Simulation summary

Compound & Space group & Method & ΔE$_{f}$ [eV atom⁻¹] \\
\hline
C$_{3}$FK & P-3m1, no. 164 & r2SCAN+rVV10 & -1.11 \\